Calculated properties

We ran DFT (r2SCAN) on CaAgScS$_3$ in Cmcm, no. 63 and found that its mean Bader effective charge Q$_B$ of Ag is 0.21 e, its mean Bader effective charge Q$_B$ of Ca is 1.56 e, its mean Bader effective charge Q$_B$ of Sc is 1.87 e and its mean Bader effective charge Q$_B$ of S is -1.21 e.
When CaMgPd in Pnma, no. 62 is calculated with DFT (r2SCAN), the ρλ product along the least favorable axis is 19.6 ×10⁻¹⁶ Ω m².
We ran DFT (r2SCAN) on K3Sr2PtO6 in C2/m and found that its absolute local spin moment on Pt including SOC is 0.13 μ_B.
We ran r2SCAN+rVV10 on UCl3·7H2O in P-1, #2 and found that its atomic volume is 10.5 Å³ per atom.